Simulation summary

atomic N adsorbed on TiN(111), with a full layer of NH in the places of the next N, θ = 1.08 nm⁻² by vdW-DF2 (remark: an idealized termination; a bond of the surface opens) -> shortest bond from adsorbate N to surface Ti 2.04 angstrom